Simulation summary

r2SCAN gives Ni₆AlSi in P4/mmm a V/N of 11 A^3/atom.
r2SCAN gives Nd₂TiVO₆ in I4/m a V/N of 12 A^3/atom.